Simulation summary

* HfO₂ (hafnium(IV) oxide) (Pca2₁), complex of Si on the Hf site and an O monovacancy (Si_Hf–V_O), charge -1, spin 1/2, on the O site with 3 Hf at a mean 2.10 Å, about C1 symmetry, nucleus: Hf with 7 O at 2.07 to 2.26 Å, 3.15 Å from the atom with the most spin: DFT-HSE06 (remark: the electron may be partly the host's own; the isotropic part lacks core polarization) ¹⁷⁷Hf isotropic hyperfine parameter a_iso -2.93 MHz, ¹⁷⁷Hf anisotropic hyperfine parameter b (A∥ = a + 2b) 2.10 MHz